{"formula": "Ni8Pt2Si", "sg": "C2/m", "xc": "r2SCAN", "G-modulus [GPa]": 81.1, "elastic modulus [GPa]": 218, "Poisson's ratio (μ)": 0.34, "mass density [g/cm^3]": 11.7, "hydrostatic bulk modulus [GPa]": 229, "universal anisotropy index A^U": 1.1}
{"formula": "ZrTaP", "sg": "Pnma", "xc": "r2SCAN", "G-modulus [GPa]": 110, "elastic modulus [GPa]": 276, "Poisson's ratio (μ)": 0.26, "mass density [g/cm^3]": 9.90, "hydrostatic bulk modulus [GPa]": 190, "universal anisotropy index A^U": 0.36}